Ga2Ru3Ge3 [P-4n2] | DFT (r2SCAN) | net magnetic moment 0.00 μB per atom